Calculated properties

Calculations on hexagonal ThPdIn (#189) with r2SCAN meta-GGA yield a plasma frequency of 2.80 eV, a rms Fermi velocity of 3.80 ×10⁵ m/s, a resistivity times mean free path of 25.6 ×10⁻¹⁶ Ω m², a lowest plasma frequency of 2.36 eV, a highest plasma frequency of 3.51 eV and a resistivity times mean free path along best axis of 16.5 ×10⁻¹⁶ Ω m².
With r2SCAN meta-GGA, we obtain for Pt3AgAu2 (P-3m1) a plasma frequency of 6.81 eV, a rms Fermi velocity of 8.15 ×10⁵ m/s, a resistivity times mean free path of 8.81 ×10⁻¹⁶ Ω m², a lowest plasma frequency of 5.21 eV, a highest plasma frequency of 7.48 eV and a resistivity times mean free path along best axis of 7.19 ×10⁻¹⁶ Ω m².
With r2SCAN meta-GGA, we obtain for monoclinic Y6CSe3S2 (#12) a plasma frequency of 3.74 eV, a rms Fermi velocity of 5.94 ×10⁵ m/s, a resistivity times mean free path of 21.5 ×10⁻¹⁶ Ω m², a lowest plasma frequency of 3.04 eV, a highest plasma frequency of 4.06 eV and a resistivity times mean free path along best axis of 18.2 ×10⁻¹⁶ Ω m².
With r2SCAN meta-GGA, we obtain for cubic Tm3Ni6Ga2 (#229) a plasma frequency of 2.23 eV, a rms Fermi velocity of 2.30 ×10⁵ m/s and a resistivity times mean free path of 26.0 ×10⁻¹⁶ Ω m².